DFT results

- adsorbed CH2C(O)CC(C)O on Mo(110): r2SCAN+rVV10//rev-vdW-DF2 (remark: the same calculation in rev-vdW-DF2 missed its lab check) formation energy E_f with respect to gaseous CH4, H2O and H2 4.97 eV
- GaP (gallium(III) phosphide), O_P, charge state +1: r²SCAN O displacement from the ideal lattice site 0.38 Å
- vapor-phase conversion of MoF6 and SiCl3 into MoF5 and SiCl3F by an abstraction mechanism: ωB97X-D3(BJ) partial atomic charge (Hirshfeld) on Mo in product 1 1.08 e, Si-F distance (new bond, second product) 1.58 Å, MBO(Si–F) for the new bond in the second product 1.18, Hirshfeld partial charge q(Si) in the second product 0.42 e
- the gas-phase dissociative ionization e⁻ + GeCl4(NHMe2) → GeCl3(NHMe2) + Cl⁺ + 2 e⁻: ωB97M-V//ωB97X-D3(BJ) (remark: not checked against measurements) 0 K thermochemical limit for the reaction 16.24 eV
- a-SiO2 slab with 4.1 surface OH per nm², reaction O-H* + PH2(tBu) → O-PH(tBu)* + H2 (PH2(tBu) = (tert-butyl)phosphine), 1.45 nm² supercell, gas pressure 10 Pa: transition-state theory on ωB97M-V//r2SCAN+rVV10 (remark: r2SCAN+rVV10 missed its lab check on sticking probabilities; one patch of a glass that a learned potential made; the slab has a lower form; with estimated vibrations) Arrhenius parameter E_a for the rate constant from the adsorbed state at 250 °C 2.96 eV, log10 of the rate constant from the adsorbed state in s⁻¹ at 250 °C -17.3, log10 of the reverse rate constant in s⁻¹ at 250 °C -11.6, log10 of the reaction probability per impingement at T = 250 °C -27.0
- gaseous Ru(CO)3(PF3)⁺, doublet, cation of: tricarbonyl(trifluorophosphine)ruthenium: ωB97X-D3(BJ) charge on the Ru atom from Hirshfeld population analysis (HPA) 0.33 e, lowest Hirshfeld charge on any carbonyl ligand 0.13 e, most positive Hirshfeld charge on a single CO ligand 0.15 e, Hirshfeld charge on the PF3 ligand 0.27 e, Hirshfeld spin on Ru 0.96, spin population of each coordinated CO from Hirshfeld analysis 0.01
- cyclo[CH2CH2CH2CHCH] adsorbed on Mo/Si-terminated tetragonal MoSi2(110): RPBE//rev-vdW-DF2 (remark: the same calculation in rev-vdW-DF2 missed its lab check) E_ads (negative if bound) 0.13 eV, reaction energy of formation from gaseous CH4 and gaseous H2 5.50 eV
- gaseous Mo(O)Me, name: methyloxomolybdenum: PBE0-D3(BJ)//ωB97X-D3(BJ) (remark: not checked against measurements) VIE 7.77 eV, adiabatic ionization potential 7.57 eV, vertical electron affinity 0.84 eV
- the gas-phase dissociative ionization e⁻ + SiMe3(Me-amd) → SiMe3 + Me-amd⁺ (rearranged) + 2 e⁻, Me-amd: N,N'-dimethylacetamidinato: PBE0-D3(BJ)//ωB97X-D3(BJ) (remark: not checked against measurements) 0 K thermochemical limit for the reaction 12.08 eV
- PF5 adsorbed on hydroxylated α-Al2O3(0001), with 15.3 bridging OH per nm², coverage 0.73 per nm², intact: RPBE-D3//r2SCAN+rVV10 (remark: not checked against measurements; at best metastable, as a reacted form is lower in r2SCAN+rVV10; a bond of the surface opens) adsorption energy E_ads (negative = exothermic) -0.96 eV
- Si0.5Ge0.5(100)-2×1 capped with one F per dimer atom, etch step (*Si)2GeF2 + F2(g) → (*Si)GeF3 + *SiF (F2 breaking the Ge-Si back bond; once the site has reacted with 1 F2), reactant-state bonds at one Ge centre: r(Ge–F) = 1.72/1.77 Å, r(Ge–Si) = 2.39/2.40 Å, cell area = 1.22 nm²: rev-vdW-DF2//r2SCAN+rVV10 (remark: not checked against measurements; one random arrangement of the alloy) ΔE from the separated reactants to the product -6.17 eV, energy of reaction at the most stable site found, referenced to the separated reactants -6.48 eV
- YPtSi (space group Pnma), lattice constants ordered as b < a < c: r²SCAN lattice parameter along the a axis 7.017 Å, b lattice parameter 4.275 Å, unit-cell parameter c 7.448 Å
- removal of one neutral chlorine atom from gaseous OsO2Cl⁻ to leave OsO2⁻: ωB97M-V//ωB97X-D3(BJ) (remark: not checked against measurements) energy change on dissociation at 0 K 3.99 eV
- TiN(001)/m-ZrO2(010)/TiN(001) (+5.5 O/nm²), added O atom (bonded to 6 Ti at 2.16 to 2.27 Å; 4.3 Å into the electrode from the electrode's outer plane) at O on N's site (4.3 Å into the electrode from the electrode's outer plane) in a stack: LAK ΔSCF on r2SCAN geometries (remark: atoms' shifts narrowly missed their lab check; one small model of the interface; the shift's zero is unsure by a few tenths of an eV; includes this model's interface dipole) O 1s CLS vs. the average BE 3–5.5 Å from the metal in defect-free m-ZrO2(010) 0.85 eV
- separation of gas-phase As(NH2) into neutral As and NH2 fragments: PBE0-D3(BJ)//ωB97X-D3(BJ) (remark: not checked against measurements; a ground state's spin is unsure) BDE(0 K) 2.64 eV
- gas-phase elimination of an atomic oxygen anion from CrOCl4⁻ to leave CrCl4: ωB97M-V//ωB97X-D3(BJ) (remark: not checked against measurements) energy change on dissociation at 0 K 5.65 eV
- reaction Ru(CH3)Cp(CO)2* + O* → Ru(cyclo[CCHCHCHCH])(CH3)(CO)2* + OH* on Ru(0001): harmonic transition-state theory on rev-vdW-DF2 (remark: this method missed its lab check on barriers) log10 of the forward reaction rate per site in s⁻¹ at unit coverages and 200 °C 1.3, log10 of the forward reaction rate per site in s⁻¹ at unit coverages and 300 °C 3.3, log10 of the forward reaction rate per site in s⁻¹ at unit coverages and 400 °C 4.7, log10 of the backward rate constant in site⁻¹ s⁻¹ at 300 °C and unit coverages -4.7
- second intermediate in the aqueous cleavage of the In-P bond of In(OH)2(H2O)-PH2 (a cluster model of InP) by acetic acid, 3 further explicit waters, etchant at 1 mol/L, a path on which the metal first binds the new group; at this point: with the bond whole and a new group other than water on the metal: ωB97M-V/SMD//B3LYP-D4 In-P Wiberg bond order (bond to the leaving group) 0.47, IAO partial charge of the central In 1.44 e, IAO partial charge of the leaving phosphorus atom 0.21 e
- a-InGaZnO4 (cooling rate 270 K/ps), Ga atom (neighbours O at 1.82, 1.83, 1.83 and 1.90 Å; nearest metal Zn at 2.97 Å; 4.44 Å from the defect) at an O vacancy (charge +1; the missing O was bonded to 1 In and 3 Zn; nearest metals In at 1.6 Å, Zn at 1.9 Å, Zn at 2.3 Å, Zn at 2.4 Å and Ga at 3.6 Å): LAK on r2SCAN geometries (remark: not checked against measurements; a learned potential made the glass; the isotropic part lacks core polarization; this form is never the stable one in HSE06) isotropic ⁶⁹Ga hyperfine interaction A_iso 64.6 MHz, smallest-magnitude ⁶⁹Ga A-tensor principal value 59.6 MHz, ⁶⁹Ga HFC tensor principal value of intermediate magnitude 59.8 MHz, ⁶⁹Ga hyperfine principal value (largest in magnitude) 74.5 MHz
- aqueous complex formation ([Zn(H2O)6]^2+ + C4H5NO4^2- = [Zn(C4H5NO4)(H2O)3] + 3 H2O), ligand, in any protonation state: L-aspartate: ωB97M-V/SMD//B3LYP-D4 with 12 explicit outer waters (remark: this method missed its lab check; the method's mean absolute error on like measurements is 1.8 log units) log10 of the association constant at 25 °C 9.6, ΔG° of reaction at 25 °C -54.9 kJ/mol
- monoclinic zirconium oxide, Al_Zr, net spin moment: 1 μB for charge 0, 0 μB for charge -1: DD-r2SCAN (remark: the same atoms are lower as another defect; the host also self-traps holes; such values missed their lab check) vertical optical ionization energy, hole to the valence band, initial charge state 0 2.88 eV
- interstitial O near the orthorhombic HfO2(100)/amorphous SiO2 interface, d = 6.2 Å from interface 2 into a-SiO2, bonding: 2 Si (q = 0), 2 Si (q = -2): HSE (remark: one site in one model) total spin magnetisation in charge state 0 0.00 μB, d_min of the O atom (bond to Si, q = 0) 1.596 Å, Q(O) from IAO analysis, charge state 0 -0.90 e
- TiB2 (titanium diboride) (space group P6/mmm), shear displacement of 1/3[2-1-10] across the (01-11) slip plane, interplanar spacing 1.35 Å at the slip plane: RPBE on r2SCAN geometries (remark: not checked against measurements) γ_us (normal relaxation only) 4437 mJ/m²
- clean (110) surface of tungsten, reaction HfCl4 → HfCl3* + Cl* at a full inhibitor layer of methanethiol (bound by MeSH → CH3S* + ½ H2; 8.1 per nm²), less one molecule per cell,, slab cell with a surface area of 1.48 nm²: r2SCAN+rVV10 (remark: not checked against measurements; a higher saddle may lie on the way; a lower path may exist; an unconfirmed saddle; other bonds change too; the inhibitors move aside, over an unknown barrier; the reference layer relaxed to a lower form) E_TS relative to the separated reactants -0.57 eV, ΔE‡ shift of the TS level by the inhibitor (inhibited − uninhibited, best site on each) 2.45 eV
- gas-phase negative ion formation via e⁻ + SeI4 → SeI3 + I⁻: PBE0-D3(BJ)//ωB97X-D3(BJ) (remark: not checked against measurements) 0 K thermochemical limit for the reaction -2.30 eV
- clean Si(001)-2×1, band of the umbrella of GeH3 bonded to Si (one mode per cell) at the reacting site after the step GeH4(g) → GeH3* + H* (at the two atoms of one dimer (bare Si and bare Si)), 2.4 nm² cell: GGA-PBEsol (remark: not checked against measurements; the product may have lower forms; rough, from few k-points) sum of the two in-plane components of the infrared intensity per cell 140 km/mol
- reaction Co(CH3N(CH3)CH2CHN(CH3)CH3)* → Co* + CH3N(CH3)CH2CHN(CH3)CH3* on Al/Co-terminated CoAl(110): r2SCAN+rVV10//rev-vdW-DF2 (remark: the same calculation in rev-vdW-DF2 missed its lab check; the energy of spin polarization is rev-vdW-DF2's; may be too high, as its change with spin is borrowed; the slab's lower magnetic state isn't used) transition-state energy relative to the adsorbed reactant 1.40 eV
- Si32C16O48H32 model of organosilicate glass (SiCOH) in which one bridge in four is CH2, one Kr atom, transition state of the bottleneck hop in one glass model, through a ring of 12 Si, 3 C and 9 O, centred 1.58 Å from the closest atom of the undistorted host, tightest contact 2.45 Å from guest Kr to host H: r2SCAN+rVV10 (remark: the glass is a bond-switching model) net Bader charge of the krypton atom 0.01 e, maximum displacement magnitude among the glass matrix atoms 1.05 Å, glass deformation energy E_def 0.35 eV
- gas-phase dissociative ionization e⁻ + SeMe(SiH3) → SeMe + SiH3⁺ + 2 e⁻: r2SCAN-D4//ωB97X-D3(BJ) (remark: not checked against measurements) 0 K thermochemical limit for the reaction 11.33 eV
- wurtzite AlN (space group P63mc), Li on Al's site next to Ti on Al's site, in its lowest form at each charge: HSE (remark: not checked against measurements) ΔE_f (q = -2, E_F = E_VBM) at a hydrostatic volume change ΔV/V_0 = -1.5% 153 meV, ΔE_f (q = -2, E_F = E_VBM) at a hydrostatic volume change ΔV/V_0 = +1.5% -161 meV, change in defect formation energy at -2% biaxial strain in the (001) plane for charge state -2, with the Fermi level at the VBM 855 meV, change in defect formation energy at +2% biaxial strain in the (001) plane for charge state -2, with the Fermi level at the VBM -952 meV, change in defect formation energy at -1% strain under uniaxial stress along [100] for charge state -2, most favorable orientation, Fermi level at the VBM 162 meV, change in defect formation energy at +1% strain under uniaxial stress along [100] for charge state -2, most favorable orientation, Fermi level at the VBM -174 meV
- the gas-phase reaction PbEt4 → PbHEt3 + C2H4: ωB97M(2)//ωB97M-V (remark: not checked against measurements) ΔH‡_298K for a single step 287.0 kJ/mol
- substitutional F at the O site in a-InGaZnO with In:Ga:Zn = 4:1:1, on a fourfold-coordinated O site with In neighbors at 2.05, 2.18, 2.26 and 2.46 Å in the defect-free host: HSE06 (relaxed in HSE06) (remark: a learned potential made the glass; not checked against measurements; one site in one model) (+1/−1) thermodynamic transition level below the conduction band edge -1.13 eV